Within optB88-vdW//rev-vdW-DF2, *HCHO → *HCO + *H on N(CH3)2*-precovered Mo(110), 4.5 N(CH3)2* nm⁻² (A = 1.12 nm²) (remark: the same calculation in rev-vdW-DF2 missed its lab check on clean surfaces' barriers; the layer rearranges into a higher form than its reference, and a lower one may exist) is found to have an activation barrier from the adsorbed reactant of 0.61 eV, a reverse activation barrier from the separately adsorbed products of 0.96 eV and an energy of the transition state less that on the clean surface, both relative to the gas of 0.57 eV.
The reaction SiH3CH3(g) → SiH2CH3* + H* (dissociative adsorption) at two top atoms that face each other across a trough (bare Si and bare Si) on H/Si(110) surface, H-covered everywhere but the reaction site (surface supercell of 1.25 nm²) was studied in RPBE//r²SCAN+rVV10 (remark: not checked against measurements), where its adsorption energy before reaction (negative if bound) equals 0.22 eV and its reaction energy (from the separated reactants to the product) equals -1.79 eV.
An O atom (bonded to 1 In and 3 Zn; 3.51 Å from the defect) at an O vacancy holding one H (charge -1; as H on metal; the missing O was bonded to 3 In; nearest metals In at 1.7 Å, In at 1.7 Å, In at 2.2 Å, Zn at 3.1 Å and Zn at 3.3 Å) in amorphous InGaZnO4 of low density (4.75 g/cm³) was studied in r²SCAN (remark: not checked against measurements; a learned potential made the glass; it may ionize in a larger cell; metals trap two of the electrons, and in HSE06 such forms are almost never as stable as charge +1; without the cell's charged background, about 0.2 eV higher per unit of positive charge; with the core hole its sign may differ), where its initial-state O 1s binding-energy shift (relative to its element's mean in the defect-free film) equals 0.00 eV and its initial-state O 1s binding-energy shift (relative to the same atom without the defect) equals -0.21 eV.
The band of the bend of CH bonded to two C and Hf (mixed with the C-C stretch of CH bonded to two C and Hf; the 2nd highest in wavenumber of 5 such; 2 modes per cell) at the reacting site before the step O-Hf(C5H5)(OH)2* + H2O → O-Hf(OH)3* + CpH (earlier: HfCp(NMe2)3 binds at O-H and loses NMe2 as HNMe2, then H2O replaces the grafted group's NMe2 with OH, releasing HNMe2 (twice)) on (101)-oriented alpha-cristobalite SiO2 with 4.9 Q3 Si-OH surface sites per nm² (simulation cell of 1.6 nm²) was studied in r²SCAN+rVV10 (remark: such values missed their lab check in r2SCAN+rVV10), where its harmonic wavenumber (intensity-weighted mean) equals 1083 cm-1.
The etch step (*Ge)3GeH + Br2(g) → (*Ge)3GeBr + HBr(g) (Br2 replacing H) on (111)-oriented germanium in which every top surface atom carries one H atom (in-plane cell area of 1.25 nm²) was studied in HSE06-D3(BJ)//r²SCAN+rVV10 (remark: not checked against measurements), where its reaction energy (from the separated reactants to the separated products) equals -2.02 eV.
Within PBEsol ΔSCF on r²SCAN+rVV10 geometries, a surface Si atom (bonded to 3 Ge, and to C of the adsorbate; 0.4 Å below the adsorbate-free surface's top heavy atom) beside reacted GaEt3 (split into C4H10Ga (on Ge) and C2H5 (on Si)) on p(2×2) asymmetric-dimer phase of clean Si0.5Ge0.5(100) (surface concentration Γ = 0.82 nm⁻²) (remark: its lab check passed, but had no case like this; one random arrangement of the alloy; other products may be lower) is found to have a core-level Si 2p3/2 binding energy (from the vacuum level of the adsorbate-free surface, calibrated to one measured line) of 104.31 eV and a core-level Si 2p3/2 binding-energy shift (relative to the substrate's own line) of 0.02 eV.
Within RPBE on r²SCAN geometries, the recoil ejection of Hf from the surface of OH-covered amorphous HfO2 (6.7 nm⁻²) whose OH was then replaced by Br at 3.3 nm⁻² (surface-normal outward recoil, Hf with 5 Hf-O / 2 Hf-Br bonds to the surface, 3.55 Å below the topmost atom, lateral cell 1.19 nm², 0 K) (remark: not checked against measurements; a learned potential made the glass) is found to have a frozen-atom removal energy (to take neutral Hf far away with every atom frozen) of 21.04 eV.
An O atom (bonded to 4 Zn; 2.78 Å from the defect) at an O vacancy holding two H (charge 0; as two H on metals; the missing O was bonded to 1 In and 2 Zn; nearest metals Zn at 1.9 Å, In at 2.1 Å, Zn at 2.1 Å, Zn at 2.8 Å and Zn at 3.0 Å) in amorphous multicomponent oxide with In, Ga and Zn cations in a mole ratio of 5:1:6 was studied in HSE06 on r²SCAN geometries (remark: such values missed their lab check; a learned potential made the glass; includes a lasting rearrangement of the glass), where its quadrupole coupling C_Q of ¹⁷O equals -2.09 MHz.
An O atom (bonded to 2 In and 2 Zn at 1.90 to 2.20 Å) in amorphous multicomponent oxide with In, Ga and Zn cations in a mole ratio of 1:1:2 (quenched sample no. 7, free of defects) was studied in r²SCAN with semicore states (remark: such values missed their lab check; a learned potential made the glass), where its quadrupole coupling C_Q of ¹⁷O equals -1.81 MHz.
Within optB88-vdW on rev-vdW-DF2 geometries, an ordered monolayer of the alcohol C12H26O (R-OH → RO* + ½ H2, R = dodecyl) on clean rhodium (111) surface (4.02 molecules/nm², 1 per cell) (remark: this kind of calculation missed its lab check; such changes were mostly too negative; noisy by about 0.05 eV) is found to have a change in work function on coating of -1.40 eV.
the gas-phase abstraction SiH3N(CH3)2 + F → SiH2N(CH3)2 + HF was studied in r²SCAN-D4 on a saddle from the learned potential OrbMol-v2 (remark: not checked against measurements; DFT didn't confirm this saddle), where its transition-state electronic energy relative to the separated reactants (doublet path) equals -0.3 kJ/mol.
Within HSE, Mn replacing In in ZB indium phosphide (ground-state configuration in each charge state) is found to have a relaxation volume (charge 0) of -7.0 Å³, a slope of the formation energy with tensile biaxial strain in the (001) plane (charge 0, minimum over orientations) of 19 meV/%, a slope of the formation energy with tensile biaxial strain in the (001) plane (charge 0, maximum over orientations) of 48 meV/%, a slope of the formation energy with tensile strain under uniaxial stress along [110] (charge 0, minimum over orientations) of -2 meV/% and a slope of the formation energy with tensile strain under uniaxial stress along [110] (charge 0, maximum over orientations) of 49 meV/%.